Computed values

Q: What does r²SCAN give for the 4H polytype of SiC (P6₃mc) in which antimony occupies 1.56% of the carbon sites (7.6×10²⁰ dopants per cm³) (periodically repeated neutral dopants, h site coordinated by 4 Si, r2SCAN lattice constants of the pristine host, site symmetry 3m, no SOC) (remark: not checked against measurements; another form is close in energy, and other methods may prefer it)?
A: The shift on doping of the lowest level into which the conduction band edge splits is -0.359 eV, the spectral weight of the lowest level into which the conduction band edge splits is 24 %, the shift on doping of the second-lowest level into which the conduction band edge splits is 0.007 eV and the spectral weight of the second-lowest level into which the conduction band edge splits is 66 %.

Task: estimate the rev-vdW-DF2 result for the fragmentation of the Si(CH<sub>3</sub>)<sub>2</sub>(OC(CH<sub>3</sub>)(CHC(CH<sub>3</sub>)(O))) adsorbate into surface-bound Si(CH<sub>3</sub>)(OC(CH<sub>3</sub>)(CHC(CH<sub>3</sub>)(O))) and CH<sub>3</sub> species on the molybdenum (110) surface (remark: this method missed its lab check).
Answer: activation barrier from the adsorbed reactant 0.45 eV

Task: estimate the rev-vdW-DF2 result for Si-terminated IrSi(011) slab (axes b < a < c) carrying adsorbed CH<sub>2</sub>OH.
Answer: net Bader charge on the adsorbate -0.35 e, work function change on adsorption (one adsorbate per 1.57 nm²) -0.45 eV and highest harmonic wavenumber of the adsorbate 3552 cm-1

Task: estimate the r2SCAN with spin–orbit coupling + Boltzmann transport with a constant relaxation time result for La<sub>3</sub>PbC (space group No. 221) (DFT-r2SCAN optimised crystal structure) (remark: the same calculation in r2SCAN missed its lab check on Hall coefficients for a constant mean free path).
Answer: ordinary weak-field Hall coefficient at 295 K (negative if electron-like) -6.74 ×10⁻¹⁰ m³/C

Task: estimate the DFT-LDA result for magnesium-doped HfO<sub>2</sub> in the polar Pca2_1 phase, Mg on 3.12% of cation sites with compensating V_O on 1.56% of O sites ((111) thin film under -2% biaxial strain, one quasirandom Hf<sub>31</sub>MgO<sub>63</sub> supercell) (remark: not checked against measurements).
Answer: lattice constant a 5.131 Å, lattice constant b 4.948 Å and lattice constant c 4.976 Å

Task: estimate the r²SCAN result for monoclinic (P21/c) HfO2 with Sr on 3.12% of the cation sites and compensating vacancies on 1.56% of the O sites (clamped to the polar phase's (001) plane at +2% biaxial strain, in its own lowest orientation, one quasi-random Hf31SrO63 cell) (remark: not checked against measurements).
Answer: mean static permittivity (at fixed strain) 17.8, static permittivity normal to the film (at fixed strain, with its long axis in the film's plane and its twofold axis in the film's plane) 20.0, mean optical permittivity 4.48, lowest principal static permittivity (at fixed strain) 15.1, middle principal static permittivity (at fixed strain) 18.2 and highest principal static permittivity (at fixed strain) 20.1

Q: What does r²SCAN give for substitutional Sb on the In site (Sb<sub>In</sub>) in zinc blende indium monophosphide (q = +2)?
A: The distance from Sb to P (the 4 nearest P) is 2.53 Å and the stretching force constant between Sb and P (the 4 nearest P) is 5.7 eV/Å².

Q: What does HSE06 on r2SCAN geometries give for the recoil ejection of Br from the surface of Si(100)-(2×1) with Br-saturated dimers (1 Br on each dimer Si) (momentum imparted along the outward normal to the topmost atom, Br, held to the surface by 1 Br-Si bond, 1.18 nm² surface cell at 0 K) (remark: the same calculation in r2SCAN missed its lab check on differences between elements' cohesive energies)?
A: The frozen-atom removal energy (to take neutral Br far away with every atom frozen) is 3.45 eV.

Task: estimate the r2SCAN+rVV10 result for GaEt3 adsorbed on bare TiN(111), ending in Ti (coverage 1.08 per nm², reacted: split into GaC2H5 (on Ti), 2 × C2H2 (on Ti) and 6 × H (on Ti), 2 Ga-C and 6 C-H bonds opened) (remark: this method missed its lab check; the slab's magnetism is unchecked; the slab's magnetism is probably much exaggerated; other products may be lower).
Answer: reactive adsorption energy from the gas (negative if exothermic) -11.00 eV

Q: What does HISS give for an O vacancy holding two H in amorphous In-Ga oxide (In:Ga = 2:1) (remark: a learned potential made the glass; not checked against measurements; in r2SCAN it would probably ionise first at most sites)?
A: The standard deviation over sites of the lowest single-hop barrier (charge 0, H moves among the metals) is 0.62 eV.

Task: estimate the r2SCAN+rVV10 result for interstitial C (C<sub>i</sub>) in zinc blende ZnTe.
Answer: distance from the C atom to its nearest neighbour, Zn (charge -1) 1.91 Å and distance from the C atom to its nearest neighbour, Zn (charge -2) 1.95 Å

Task: estimate the r2SCAN on r2SCAN+rVV10 geometries result for the reaction Si-O + H2O → Si-OH + H-O of one molecule with one Si-O bond in methyl-terminated OSG (SiCOH) with Me/Si = 1.0 (Si<sub>22</sub>C<sub>22</sub>O<sub>33</sub>H<sub>66</sub> cell) (lowest-lying among such bonds considered) (remark: the same calculation in r2SCAN+rVV10 missed its lab check on reaction energies; the glass is a bond-switching model).
Answer: reaction energy (from the free gas and the empty glass, negative if favourable) -0.46 eV

Task: estimate the r²SCAN result for Cu on N's site in TiAlN2 (space group I41/amd) (an ordered alloy) (remark: not checked against measurements).
Answer: solution energy (against bulk Cu and N2) 8.54 eV

Task: estimate the GGA-PBEsol result for the band of the Ge-H stretch of GeH bonded to three Ge (one mode per cell) at the reacting site after the step GeH3* → GeH* + H2(g) (at two bonded surface atoms (Ge-GeH3 and Ge-H)) on otherwise H-covered Ge(110) (1.4 nm² cell) (remark: the product may have lower forms).
Answer: mean length of the stretching bonds 1.548 Å

Q: What does LAK on r2SCAN geometries give for an O atom (bonded to 1 In and 3 Zn; 3.35 Å from the defect) at an O vacancy holding two H (charge +2; as one H on metal and a hydroxyl; the missing O was bonded to 3 In and 1 Ga; nearest metals Ga at 1.8 Å, In at 2.3 Å, In at 2.5 Å, In at 2.5 Å and Ga at 3.6 Å) in amorphous In-Ga-Zn-O (In:Ga:Zn = 2:1:2) (remark: such values missed their lab check; a learned potential made the glass)?
A: The quadrupole coupling C_Q of ¹⁷O is -4.12 MHz.

Task: estimate the PBE0-D3(BJ)//ωB97X-D3(BJ) result for dissociative electron capture by gaseous ZrH<sub>3</sub>(SH) to give ZrH<sub>2</sub>(SH) + H⁻ (remark: not checked against measurements).
Answer: thermochemical threshold energy at 0 K 2.33 eV

Task: estimate the r²SCAN result for an O atom (bonded to 2 In and 2 Zn; 3.41 Å from the defect) at an O vacancy (charge 0; the missing O was bonded to 1 In and 3 Zn; nearest metals In at 1.5 Å, Zn at 1.8 Å, Zn at 1.9 Å, Zn at 2.6 Å and Zn at 3.0 Å) in amorphous In-Ga-Zn-O (In:Ga:Zn = 5:1:6) (remark: not checked against measurements; a learned potential made the glass; with the core hole its sign may differ).
Answer: initial-state O 1s binding-energy shift (relative to its element's mean in the defect-free film) -0.06 eV and initial-state O 1s binding-energy shift (relative to the same atom without the defect) 0.03 eV

Task: estimate the HSE result for substitutional vanadium on the Zr site in tetragonal zirconium(IV) oxide (using elemental reference phases for the atomic chemical potentials) (remark: a hybrid suits this metal reservoir poorly; not checked against measurements).
Answer: formation energy with Fermi level in mid gap 3.60 eV, most stable charge with Fermi level in mid gap 0.00 e, formation energy with Fermi level at valence band top (charge +1) 0.89 eV, formation energy with Fermi level at valence band top (charge 0) 3.60 eV, formation energy with Fermi level at valence band top (charge -1) 6.48 eV and formation energy with Fermi level at valence band top (charge -2) 11.31 eV

Task: estimate the HSEsol result for the Sn–Li complex (Sn<sub>Ga</sub>–Li<sub>Zn</sub>) in indium gallium zinc oxide (space group No. 10) (ordered-cation model, ground-state structure for each q) (remark: not checked against measurements).
Answer: relaxation volume (charge 0) 5.0 Å³, slope of the formation energy with tensile biaxial strain in the (001) plane (charge 0) -52 meV/% and slope of the formation energy with tensile strain under uniaxial stress along [100] (charge 0) -18 meV/%

Task: estimate the a collision-limit estimate on CCSD(T)//PBE0-D3(BJ) result for the gas-phase reaction GaH2(OMe) → GaH2 + OMe (remark: not checked against measurements).
Answer: log10 of an upper bound on the high-pressure rate constant in s⁻¹ (200 °C) -26.4, log10 of an upper bound on the high-pressure rate constant in s⁻¹ (300 °C) -18.7 and log10 of an upper bound on the high-pressure rate constant in s⁻¹ (400 °C) -13.3

Q: What does r2SCAN+rVV10 on rescaled rev-vdW-DF2 geometries give for substitutional Ni at a site 2.2 Å below the Rh(111) surface (remark: the same calculation in rev-vdW-DF2 missed its lab check on pure metals; the slab may have a lower magnetic state)?
A: The substitution energy (Ni taken from ferromagnetic solid Ni, Rh returned to solid Rh) is 0.21 eV and the segregation energy (from the like site 4.3 Å deep, negative if this site is favored) is -0.15 eV.

Q: What does ωB97M-V//PBE0-D3(BJ) give for the gas-phase reaction WCl(NMe2)5 → WCl(NMe2)4 + NMe2 (remark: not checked against measurements)?
A: The bond dissociation enthalpy at 298 K is 168.6 kJ/mol, the Gibbs energy of reaction at 298 K and 1 bar is 102 kJ/mol, the Gibbs energy of reaction at 500 K and 1 bar is 58 kJ/mol and the Gibbs energy of reaction at 700 K and 1 bar is 15 kJ/mol.

Q: What does transition-state theory on CCSD(T)//PBE0-D3(BJ) give for the gas-phase reaction Zr(NMe2)3(NEtMe) → ZrH(NMe2)3 + MeN=CHMe (remark: not checked against measurements; the saddle lies below the separated products)?
A: The log10 of the high-pressure rate constant in s⁻¹ (200 °C) is -4.9, the log10 of the high-pressure rate constant in s⁻¹ (300 °C) is -1.7 and the log10 of the high-pressure rate constant in s⁻¹ (400 °C) is 0.5.

Q: What does harmonic transition-state theory on r2SCAN+rVV10//rev-vdW-DF2 give for the reaction CHCHCCH* → CHCHCC* + H* on Cu(111) (remark: the same calculation in rev-vdW-DF2 missed its lab check on barriers)?
A: The log10 of the forward rate constant in s⁻¹ (200 °C) is 0.6, the log10 of the forward rate constant in s⁻¹ (300 °C) is 2.9, the log10 of the forward rate constant in s⁻¹ (400 °C) is 4.5 and the log10 of the backward rate constant in s⁻¹ (300 °C, per site at unit coverages) is 4.1.